Calculated properties

Calculations on the recoil ejection of HfCl(OH2) from the surface of amorphous HfO2 with 6.7 OH per nm², then modified (added HCl: 3.3 per nm²) (kick along the outward normal to the group fragment of 1 Hf, 1 Cl, 1 O and 2 H as a whole, which has 5 Hf-O bonds to the surface and whose Hf lies 2.37 Å below the highest atom, 1.19 nm² cell at 0 K) with r2SCAN (remark: a learned potential made the glass) yield a mean Bader charge on the bonded O neighbors before the kick of -1.32 e.